DFT results

* (11-20)-oriented KLi₂AsBr₆ surface (R-3, #148), 13.4 Å slab: TASK electron affinity (EA) 3.62 eV
* (110)-oriented K₂NiF₆ surface (Fm-3m, #225), 8.6 Å slab: HISS electron affinity (EA) 5.80 eV
* HfSnPtS6 (P312), sheet, 2 layers: rVV10 electron affinity (EA) 5.32 eV
* (010)-oriented double perovskite La₂NiRuO₆ surface, 8.5 Å slab: DFT-HSE06 electron affinity (EA) 3.34 eV
* Cr2O3 (Immm), (010) surface, 7.7 Å film: TPSS (remark: not the ground state) electron affinity (EA) 3.62 eV [expt.: Cr2O3 (R-3c): electron affinity 3.93 eV]
* (010)-oriented Ag₂TeS₃ surface (Cc, #9), 5.7 Å slab: DFT-PBEsol electron affinity (EA) 3.56 eV
* (11-20)-oriented RbK₃Na₂As₂ surface (P3m1, #156), 13.3 Å slab: DFT-HSE06 electron affinity (EA) 2.51 eV
* HgZn2S2Te (Imm2), (100) surface, 8.0 Å film: DFT-r2SCAN electron affinity (EA) 3.84 eV
* (001)-oriented GdScO₃ surface (P2₁/m, #11), 12.0 Å slab: HSE12s electron affinity (EA) 1.64 eV
* YbOBr (P4/nmm, #129), atomically thin sheet, 1 monolayer: vdW-DF2 (remark: 4f levels left out) electron affinity (EA) 3.45 eV
* (100)-oriented CaC2-type BaO₂ surface, 3.8 Å slab: DFT-PBEsol electron affinity (EA) 1.47 eV
* (100)-oriented NiSeO₃ surface (Pnma, #62), 8.8 Å slab: DFT-HSE06 (remark: not the ground state) electron affinity (EA) 4.26 eV